rev-vdW-DF2//r2SCAN+rVV10 gives the reaction acetone → acetone* (bound by its C and its O) on amorphous Al2O3 with 7.2 OH per nm² (1.11 nm² cell) (remark: r2SCAN+rVV10 missed its lab check on barriers; a lower path may exist; includes a surface proton's move; one patch of a glass that a learned potential made; the slab has a lower form) an activation energy E_a referenced to the adsorbed state of 1.11 eV.

ωB97M-V//r2SCAN+rVV10 predicts that the vacancy left by removing a top Cu atom (originally bonded to 3 I) and 1 I on CuI(110) (1.52 nm² supercell) (remark: not checked against measurements; includes a rearrangement of the surface; the vacancy's form may be peculiar to r2SCAN+rVV10) has a change in energy once the other metal atoms can change sites of -0.46 eV.